Computed values

According to WC, chalcopyrite AgGaS2 (space group I-42d) (remark: doubtful: it includes the strain energy of another functional's geometry) has a relative total energy (Pmn21 phase taken as zero) of -94.98 meV per atom.
According to DFT-LDA, AlGaN2 (space group Pm) has a relative total energy (Pmn21 phase taken as zero) of 0.36 meV per atom.
According to WC, MgO2Zn (space group P3m1) (remark: doubtful: it includes the strain energy of another functional's geometry) has a relative total energy (Pmn21 phase taken as zero) of -16.27 meV per atom.
At the MACE-MPA-0 (machine-learned potential) level, WTe2 (space group Pa-3) (remark: doubtful: it includes the strain energy of another functional's geometry) shows a relative total energy (Pmn21 phase taken as zero) of 457.4 meV per atom.